First-principles data

Compound & Case & Theory & Remark & +2/+1 trap level above the silicon valence band edge [eV] & +1/0 trap level above the silicon valence band edge [eV] \\
\hline
interfacial O vacancy in the SiO$_2$/Si(001) model 3 & interface 1, depth 5.6 Å into a-SiO$_2$, 2 silicon neighbors & r2SCAN & one site in one model; one charge is only metastable; not converged with the cell's size; the same calculation in HSE06 missed its lab check & -0.23 & -1.95 \\